hexagonal Mn3 Sn1 (P63/mmc, hexagonal), spins ferromagnetic by GGA-PBEsol → magnetic moment 1.26 μB/atom
monoclinic Ba4 Fe1 Ni1 O8 (Pc, monoclinic), +0.75% biaxial strain in the (001) plane by HSEsol → magnetic moment 0.43 μB/atom